Computed values

When an F atom (bonded to W, and to Ru of the surface) of intact adsorbed WF6 on clean RuAl(110) (coverage 1.00 per nm²) is calculated with r²SCAN+rVV10 (remark: partly dissociated, with a bond stretched by over 18%; at best metastable, as a reacted form is lower), the F-W bond distance is 1.93 Å, the F–Ru bond length to the surface is 2.28 Å and the height along the surface normal, measured from the adsorbate-free slab's topmost heavy atom is 2.3 Å.
When the gas-phase dissociative ionization e⁻ + Rh(Me-amd) → Rh + Me-amd⁺ (rearranged) + 2 e⁻ (Me-amd: N,N'-dimethylacetamidinato) is calculated with B2GP-PLYP-D3(BJ)//ωB97X-D3(BJ) (remark: not checked against measurements; a ground state's spin is unsure; spin-contaminated; an atom's spin-orbit lowering may be too small), the thermochemical onset at 0 K is 11.07 eV.
We ran transition-state theory on r²SCAN+rVV10 on bis(acetylacetonato)dicarbonylruthenium adsorbed on a full inhibitor layer of (dimethylamino)trimethylsilane (bound by SiMe3(NMe2) + H* → SiC3H9* + C2H7N; 0.7 per nm²) on methylated amorphous SiO2 (a model of SiOCH), with 2.8 Si-CH3 and 1.4 OH per nm² (1.45 nm² cell) (remark: not checked against measurements; one patch of a glass that a learned potential made; the slab may have a lower form; with estimated vibrations) and found that its Arrhenius activation energy of molecular desorption at 250 °C is 0.84 eV, its log10 of the pre-exponential factor for molecular desorption in s⁻¹ at 250 °C is 18.7, its log10 k_des (k_des in s⁻¹) for desorption of the intact molecule at 150 °C is 8.6, its log10 k_des (k_des in s⁻¹) for desorption of the intact molecule at 250 °C is 10.6 and its log10 k_des (k_des in s⁻¹) for desorption of the intact molecule at 350 °C is 11.9.
When the reaction SiFN(CH3)2(a) → SiN(CH3)2(a) + F(a) on δ-Ni2Si(100), Ni termination, b < a < c axis convention is calculated with harmonic transition-state theory on rev-vdW-DF2 (remark: this method missed its lab check on barriers), the log10 of the forward rate constant in s⁻¹ at 200 °C is -0.4, the log10 of the forward rate constant in s⁻¹ at 300 °C is 1.9, the log10 of the forward rate constant in s⁻¹ at 400 °C is 3.6 and the log10 of the reverse rate constant in s⁻¹ at 300 °C, per site at unit coverages is 8.2.
We ran rev-vdW-DF2//r²SCAN+rVV10 on the reaction Et2S → C2H5S* + C2H5* (Et2S = diethyl sulfide) on bare Cu(111) (0.88 nm² cell) (remark: r2SCAN+rVV10 missed its lab check on barriers; a structure isn't fully relaxed) and found that its energy barrier with respect to the adsorbed state is 1.43 eV and its E_TS − E(separated reactants) is 0.47 eV.
When the hydrogen–gallium neutral-atom pair in isolation (lowest electronic state found, spin-unrestricted) is calculated with scalar-relativistic r²SCAN, the expectation value of the S² operator with the atoms 1.2 Å apart is 0.00 and the expectation value of the S² operator with the atoms 1.3 Å apart is 0.00.
We ran r²SCAN on one additional N atom incorporated in an amorphous Ta2N matrix (in one cell, at the most stable site, with nearby atoms Ta 2.10, Ta 2.11, Ta 2.15, Ta 2.17, Ta 2.20, Ta 2.22 Å away) (remark: a learned potential made the glass) and found that its lowest of the three N vibrational frequencies with host atoms fixed is 557 cm^-1, its rigid-host ν_vib(N) for the middle of the three modes is 575 cm^-1 and its N vib. freq. (highest of 3, fixed host) is 680 cm^-1.
We ran rev-vdW-DF2//r²SCAN+rVV10 on originally bare NiO(100) in which 0.7 O per nm² were replaced by 2 Cl apiece (1.38 nm² cell) and found that its change in the vacuum level from the unmodified surface, with potentials aligned deep in the slab is 0.62 eV.
When the reaction [C6H5S]* + Ru(tmm)(CO)3 → [C6H5S]Ru(tmm)(CO)2* + CO (Ru(tmm)(CO)3 = tricarbonyl(trimethylenemethane)ruthenium) at a full inhibitor layer of benzenethiol (bound by PhSH + NH2* → C6H5S* + NH3; 3.4 per nm²) on amorphous Si3N4 with 4.3 NH2 and 4.3 NH per 100 Å² of surface (1.16 nm² cell) is calculated with r²SCAN+rVV10 (remark: an unconfirmed saddle; one patch of a glass that a learned potential made; the slab has a lower form), the Bader charge on the reacting S atom in the transition state is -0.68 e, the Bader charge on the reacting Ru atom in the transition state is 0.85 e and the Bader charge on the reacting C atom in the transition state is 1.12 e.
We ran r²SCAN on a potassium atom occupying an aluminum lattice site (K_{Al}) in α-Al2O3 (charge -2, K relaxed off the site) and found that its interatomic distance from K to each of its 3 nearest O among the neighbours of K and of its original site is 2.16 Å, its k_stretch(K–O) for the 3 nearest O neighbouring K or its starting site is 11.8 eV/Å², its K–O distance (4th to 6th nearest O among the neighbors of K and of its initial site) is 2.50 Å and its radial force constant for the 4th to 6th shortest K–O contacts (counting O atoms neighbouring K or its unrelaxed site) is 2.4 eV/Å².
We ran r²SCAN+rVV10 on HfO2:La (monoclinic P21/c, 6.25 cat.% La, compensating V_O at 1.56% of O sites, dopants sequentially filling adjacent cation planes ⊥ polar-phase c axis) (stress-free, Hf30La2O63 cell) (remark: not checked against measurements) and found that its E − E_Pca2_1 is -12.6 meV per formula unit.
When free-standing 2H-MoTe2 monolayer with an Te interstitial inside the layer is calculated with rev-vdW-DF2, the q at E_F = E_VBM + E_g/2 is 0.00 e.